Calculated properties

Formula; Space group; System; Functional; Remark; Result
tetragonal ordered Ge0.25Si0.75; P-4m2; vanadium at the silicon position, at the 2g position of the ordered alloy, a site surrounded by 2 Si and 2 Ge atoms at 2.38 Å on average; r2SCAN; -; "unpaired electron count at charge 0 1; unpaired electron count at charge -1 2; on-site magnetic moment of V in the 0 charge state, integrated over the PAW sphere 1.25 μB; on-site magnetic moment of V in the -1 charge state, integrated over the PAW sphere 1.91 μB"
V_Al on the Al–Sc-terminated L1_2 Al3Sc(211) surface; -; most stable bulk-truncated termination; PBEsol + transition-state theory with r2SCAN vibrations; the same calculation in r2SCAN missed its lab check on pure metals' adatoms; "log10 D_defect (cm²/s) at 300 °C, ∥ [01-1] -10.6; log10 of the surface mass-transport diffusivity δD (cm³/s) at 100 °C along [01-1], stoichiometric crystal -33.3; log10 of the surface mass-transport diffusivity δD (cm³/s) at 300 °C along [01-1], stoichiometric crystal -24.7; log10 of the surface mass-transport diffusivity δD (cm³/s) at 400 °C along [01-1], stoichiometric crystal -22.3"
amorphous Si3N4 with 4.3 NH2 and 4.3 NH per nm²; -; etch step (*N)3SiF + H2O(g) → (*N)2SiF(OH) + *NH (H2O breaking the Si-N back bond), Si site with initial d(Si–F) = 1.59 Å and d(Si–N) = 1.73, 1.76, 1.78 Å, 1.16 nm² supercell; RPBE//r2SCAN+rVV10; "r2SCAN+rVV10 missed its lab check on barriers; its edge-sharing tetrahedra may be unusually reactive; one patch of a glass that a learned potential made; one site of one small amorphous model; the surface is metastable, as it has a lower form"; "forward activation barrier starting from the adsorbed reactant 1.14 eV; ETS relative to the separated reactants 0.94 eV; barrier height for the reverse reaction 2.00 eV"
GaP; -; boron at the phosphorus position, charge state -2, free-carrier scattering neglected, defect concentration 1 × 10²⁰ cm⁻³, T = 300 K, RTA; PBEsol (partly with r2SCAN force constants) + T-matrix and Boltzmann transport; "the same calculation in r2SCAN missed its lab check on dopants that give free carriers; the defect's scattering is probably a little low"; "frequency below which phonons contribute 50% of κL 1.8 THz; MFP below which phonons contribute 50% of the lattice thermal conductivity 740 nm"